At the DFT-r2SCAN level, InPd₅ (space group P-62m) shows an interband ε_2 at 3 eV of 10 and an interband ε_2 at 5 eV of 5.5.
At the DFT-r2SCAN level, Zn₂Co₄Fe₂C (space group I4/mmm) shows an unscreened Drude plasma energy of 3.70 eV, a smallest eigenvalue of the unscreened plasma frequency tensor of 3.52 eV, a lowest bulk plasmon energy of 16.17 eV, a localized surface plasmon resonance quality factor −ε_1/ε_2 at 633 nm of 0.14, an absorptance averaged over the solar spectrum in the opaque limit of 43 % and a visible light transmission (VLT) through a 10 nm film of 27 %.
At the DFT-r2SCAN level, Ta3Co (space group Pm-3n) shows a volume of 16 Å³/atom.
At the r²SCAN+rVV10 level, C10H10N6 (space group P-1) shows a valence-band hole effective mass at an angle of 3° to a of 1.8 m_0 and a hole eff. mass (2° from [01−1]) of 8.8 m_0.
At the r²SCAN shifted to the HSE06 gap + SOC level, InBiSe (space group Pnma) shows a long-wavelength refractive index of 3.85, an optical permittivity ε_opt of 14.8, an index of refraction n for 589 nm light of 3.82, a double refraction at long wavelengths of 0.703, an optical birefringence at 589 nm of 0.724 and a photon energy at which the direct absorption coefficient reaches 1 μm⁻¹ of 0.71 eV.
At the DFT-r2SCAN level, Ga₂InAg₂ (space group C2/m) shows an electron occupation of the 4s subshell per gallium atom of 1.3, a Ga 4s-band center vs. E_F (occupied states) of -6.23 eV, an electron occupation of the 4p subshell per gallium atom of 2.2 and a Ga 4p-band center vs. E_F (occupied states) of -3.45 eV.
According to r²SCAN+rVV10, HfInTe₂ (space group P-3m1) (remark: metallic, and in good metals electrons carry most of the heat) has a K/G of 1.88, a P-wave velocity V_P of 2.90 km s⁻¹, a transverse sound velocity of 1.62 km s⁻¹, a Debye sound velocity v_D of 1.80 km s⁻¹, a Debye temperature T_D of 174 K and a minimum phonon thermal conductivity of 0.36 W/m·K.
According to DFT-r2SCAN, Ir₃CoSc₂Si₄ (space group P-4m2) has an ε′(633 nm) of -1.3 and an imaginary dielectric function ε_2(633 nm) of 15.